WPt₆In [P4/mmm], cadmium dopant on an indium site (CdIn), 1 in 4 | r²SCAN+SOC | near-Fermi-level density of states (DOS, window half-width ≈ 0.4 eV) 0.554 states/eV per atom
IrRhZnAl [F-43m], platinum dopant on a rhodium site (PtRh), 1 in 8 | DFT (LDA) | near-Fermi-level density of states (DOS, window half-width ≈ 0.4 eV) 0.275 states/eV per atom